Computed values

rock-salt titanium carbide (Fm-3m), migration of the Ga_Ti–V_Ti pair by DFT-r2SCAN (remark: The search reached its limit of time before it had tried every likely hop, so a lower path is likelier than usual; In r2SCAN the search met a form with two or more host atoms on other elements' sites, 3.9 eV under the path's top; The C atoms round a vacancy of Ti can bond to each other in many ways, of which a search meets only some) => barrier to long-range migration in three dimensions 7.01 eV
monoclinic barium magnesium disilicate, (001)-oriented surface, O-terminated, with Ba and SiO beneath by DFT-r2SCAN => outward shift δz of outer O atoms with respect to mid-slab -0.09 angstrom
palladium selenite (P2_1/m) by r2SCAN+rVV10 => nearest-neighbour bond length d(Se–O) 1.69 angstrom, nearest-neighbour bond length d(Pd–O) 2.01 angstrom
PdRb3H5 (P4/mbm), H_i, in equilibrium with the phases into which the crystal would decompose by r2SCAN with HSE06 band edges => formation energy at the VBM for charge state +1 -0.94 eV, formation energy at the VBM for charge state 0 1.35 eV, formation energy at the VBM for charge state -1 3.77 eV
bismuth platinate pyrochlore, V_O, site 8a at 0.12 0.12 0.12 by DD-RSH-CAM (remark: further charges may be stable) => (2+/+) double donor level above the valence band 1.91 eV, (2+/+) double donor level below the conduction band 0.55 eV
CdGeN2 (I-42d), Al on Ge's site, in equilibrium with the phases into which the crystal would decompose by r2SCAN with HSE06 band edges (remark: further charges may be stable) => formation energy at the VBM for charge state 0 2.41 eV, formation energy at the VBM for charge state -1 2.81 eV
HfSiO4 (I41/amd), Al on Si's site next to B on Si's site by DFT-HSE06 (remark: the host may rearrange around Al_Si–B_Si(+1); Al_Si–B_Si can rearrange into a lower defect) => binding energy for Al_Si^{×} + B_Si^{•} → (Al_Si-B_Si)^{•} (energy released on pairing) 0.53 eV
CaB5O8(OH)·H2O (P2_1/c), Cl_O, site 4e at 0.47 0.59 0.74 by DFT-HSE06 => (+/-) transition level above the valence band 4.64 eV, (+/-) transition level below the conduction band 2.69 eV
HgNa2O2 (I4/mmm), Cl_O by r2SCAN with HSE06 band edges => ZPL for capture of a valence-band hole (initial charge state 0) 1.88 eV, reorganization energy for hole capture by the q = 0 defect 1.05 eV, average phonon energy ⟨ħω⟩ for hole trapping at a defect of charge 0 27 meV, classical barrier ΔEb for non-radiative hole capture in the 0 charge state 0.17 eV, PL peak position for radiative hole capture by the 0 charge state 0.83 eV, 300 K emission peak width (FWHM) for capture of a VBM hole by the 0 charge state 0.57 eV
half-Heusler hafnium nickel tin, Ga_Sn, in the growth that favours it most by r2SCAN with HSE06 band edges => formation energy at the VBM for charge state 0 0.63 eV, formation energy at the VBM for charge state -1 0.67 eV
alpha-alumina (R-3c), Ca_Al-Ca_Al by PBE0 (remark: the host may rearrange around Ca_Al–Ca_Al(+1)) => binding energy for Ca_Al^{×} + Ca_Al^{•} → (Ca_Al-Ca_Al)^{•} (energy released on pairing) 1.02 eV
Ga2Mg2SeS4 (P-3m1), (0001)-oriented surface, S-terminated, with Ga beneath, from the bulk band edges by r2SCAN+rVV10 => ionization potential (IP) 5.08 eV
Zr2Te (C2/m), (20-1)-oriented surface, Te-terminated, with Zr and Zr beneath by r2SCAN+rVV10 => electron work function 3.89 eV
Zr3La4O12 (P1), Nb_Zr, site 1a at 0.72 0.41 0.88 by DD-RSH-CAM => (2-/3-) triple acceptor level above the valence band 6.00 eV, (2-/3-) triple acceptor level below the conduction band 0.56 eV
BeMgS2 (I-42d), Cl_S, in the growth that favours it most by r2SCAN with HSE06 band edges (remark: further charges may be stable) => formation energy at the VBM for charge state +1 -1.79 eV, formation energy at the VBM for charge state -1 6.47 eV
BiY5Te5 (C2/m), (101)-oriented surface, BiY5Te5-terminated, with BiY5Te5 beneath by r2SCAN+rVV10 => electron work function 3.45 eV